Calculated properties

TmAuS2 (Pnma); HSE (remark: without spin-orbit coupling); p-type Fermi surface complexity factor calculated with the HSE06 hybrid functional 5.4; HSE06 hole effective mass along the lightest direction 0.51 m_0; maximum effective mass of holes over all directions with the HSE06 hybrid functional 4.13 m_0; smallest HSE06-calculated vertical energy distance from the hole band to the next band near the VB edge 0.00 eV; assured valence-band Fermi surface complexity factor N_v*K* from HSE06 1.3; assured valence-band density of states effective mass at the HSE06 level 1.39 m_0
MgCdZn2S4 (Pmm2); HSE; p-type Fermi surface complexity factor calculated with the HSE06 hybrid functional 4.0; HSE06 hole effective mass along the lightest direction 0.33 m_0; maximum effective mass of holes over all directions with the HSE06 hybrid functional 19.55 m_0; smallest HSE06-calculated vertical energy distance from the hole band to the next band near the VB edge 0.05 eV; assured valence-band Fermi surface complexity factor N_v*K* from HSE06 3.1; assured valence-band density of states effective mass at the HSE06 level 1.59 m_0
tetragonal SrMgSbCl (P4/nmm, #129); HSE; p-type Fermi surface complexity factor calculated with the HSE06 hybrid functional 1.7; HSE06 hole effective mass along the lightest direction 0.55 m_0; maximum effective mass of holes over all directions with the HSE06 hybrid functional 6.09 m_0; smallest HSE06-calculated vertical energy distance from the hole band to the next band near the VB edge 0.10 eV; assured valence-band Fermi surface complexity factor N_v*K* from HSE06 1.7; assured valence-band density of states effective mass at the HSE06 level 1.12 m_0
hexagonal Tl4In3AlS8 (P6_3/mmc, #194); HSE; p-type Fermi surface complexity factor calculated with the HSE06 hybrid functional 4.1; HSE06 hole effective mass along the lightest direction 0.15 m_0; maximum effective mass of holes over all directions with the HSE06 hybrid functional 2.25 m_0; smallest HSE06-calculated vertical energy distance from the hole band to the next band near the VB edge 0.92 eV; assured valence-band Fermi surface complexity factor N_v*K* from HSE06 4.1; assured valence-band density of states effective mass at the HSE06 level 1.02 m_0